Computed values

| Compound | Space group | Method | Result |
|---|---|---|---|
| calciborite (CaB2O4) | - | r²SCAN | bandgap pressure coefficient αP 52.0 meV/GPa; computed V(dE_g/dV) -5.75 eV; bulk modulus 111 GPa |
| UPaO4 | #141 | r2SCAN+U | abs(m_spin) on Pa (SOC) 0.29 Bohr magnetons; abs(m_spin) on U (SOC) 2.03 Bohr magnetons; total spin magnetization with SOC 2.80 μB per formula unit |